Computed values

Q: What does DFT-r2SCAN give for an ordered substitutional alloy with Ge occupying 1/16 of the Si sites in Si (Fd3̄m) (F4̄3m Si₁₅Ge cell, zero net charge, [111] tensile loading, transverse and shear stresses relaxed)?
A: The true stress at 1% elongation is 1.89 GPa, the true stress at 2.5% elongation is 4.64 GPa, the true stress at 5% elongation is 8.92 GPa, the true stress at 7.5% elongation is 12.7 GPa, the true stress at 10% elongation is 16.0 GPa and the true stress at 12.5% elongation is 18.5 GPa.

Task: estimate the DFT-r2SCAN result for an ordered alloy with Si on 1 of 2 Ge sites in Ge (Fd-3m) (neutral GeSi cell of symmetry F-43m, in tension along [111], other stresses relaxed).
Answer: true stress at 1% elongation 1.72 GPa, true stress at 2.5% elongation 4.25 GPa, true stress at 5% elongation 8.16 GPa, true stress at 7.5% elongation 11.5 GPa, true stress at 10% elongation 14.2 GPa and true stress at 12.5% elongation 16.3 GPa

Q: What does RPBE give for an ordered substitutional alloy with Cd occupying 1/8 of the Ga sites in GaAs (F4̄3m) (F4̄3m Ga₇CdAs₈ cell, zero net charge, [111] tensile loading, transverse and shear stresses relaxed)?
A: The true stress at 14.1% elongation is 8.47 GPa, the true stress at 15% elongation is 8.47 GPa, the true stress at 15.6% elongation is 8.30 GPa, the true stress at 16.2% elongation is 6.84 GPa and the true stress at 17.5% elongation is 3.77 GPa.

Q: What does DFT-r2SCAN give for an ordered alloy with B on 1 of 8 Al sites in AlN (P63mc) (wurtzite structure, neutral Al7BN8 cell of symmetry P3m1, in tension along [0001], other stresses relaxed) (remark: past the peak, where the crystal may have given way)?
A: The true stress at 9.1% elongation is 22.4 GPa.

Task: estimate the DFT-r2SCAN result for cubic Ru (Fm3̄m) (under uniaxial tension along [100], all other stress components relaxed).
Answer: true stress at 1% elongation 3.34 GPa, true stress at 2.5% elongation 8.14 GPa and true stress at 5% elongation 16.5 GPa

Task: estimate the DFT-PBEsol result for cubic NiAl (Pm3̄m) (under uniaxial tension along [100], all other stress components relaxed).
Answer: true stress at 1% elongation 1.04 GPa, true stress at 2.5% elongation 2.35 GPa, true stress at 5% elongation 4.08 GPa, true stress at 7.5% elongation 5.53 GPa, true stress at 10% elongation 6.82 GPa and true stress at 12.5% elongation 7.96 GPa

Q: What does RPBE give for cubic InP (F4̄3m) (under uniaxial tension along [210], all other stress components relaxed)?
A: The true stress at 1% elongation is 0.68 GPa, the true stress at 2.5% elongation is 1.71 GPa, the true stress at 5% elongation is 3.38 GPa, the true stress at 7.5% elongation is 4.93 GPa, the true stress at 10% elongation is 6.38 GPa and the true stress at 12.5% elongation is 7.63 GPa.

Task: estimate the RPBE result for monoclinic Ga₂O₃ (C2/m) (β-Ga₂O₃-type cell with a longest and b shortest, β = 104°, strain applied only perpendicular to the (001) planes, transverse dimensions held constant) (remark: past the first instability in r2SCAN).
Answer: true stress at 9.8% elongation 21.1 GPa, true stress at 10.1% elongation 20.8 GPa, true stress at 10.5% elongation 15.2 GPa and true stress at 12% elongation 6.69 GPa